Simulation summary

r2SCAN gives Au2CuSn in Fm-3m (at 2 GPa) a density of states within about 0.2 eV of the Fermi energy of 0.257 states/eV per atom and a Fermi velocity averaged over the Fermi surface of 9.858 10⁵ m/s.
LAK predicts that MgHg₂Te₃ in P-3m1 has a density of states within about 0.2 eV of the Fermi energy of 0.525 states/eV per atom.
MVS gives Be₂CuScTe₄ in Ama2 a conduction-band effective mass of 1.12 m_e.
PET-OMAD-S (machine-learned potential) gives PbN3I in P21/m a lowest optical phonon frequency at Γ (imaginary shown as negative) of 16.72 cm-1.
PBEsol gives AgAlS₂ in P3m1 (-0.5% uniaxial strain along [11-20]) a strain energy per atom of 0.158 meV/atom and an applied uniaxial stress (σ > 0 for tension) of -0.547 GPa.
PBEsol gives Sc₂Ru₄GaZn in P4/mmm an E_form of -0.27 eV atom⁻¹.
PET-MAD-S 1.6 (machine-learned potential) gives V₂GaC in R-3m an E_form of -0.57 eV atom⁻¹.
r2SCAN gives AgPbSeF in P4/nmm (+2% biaxial strain in the (001) plane) a volume of 20.5 Å^3/atom.
PBEsol predicts that MgLa₂HfO₆ in R-3 has a volume of 12.8 Å^3/atom.
r2SCAN predicts that Sc₂TaFe in Imm2 has a bulk modulus B0 of 109 GPa.
rMS-RPBEl predicts that ReHfSe₄ in Cmmm has an E_form of -0.34 eV atom⁻¹.
PBEsol gives Sc₂NiSi₄ in Ibam a volume of 16.3 Å^3/atom.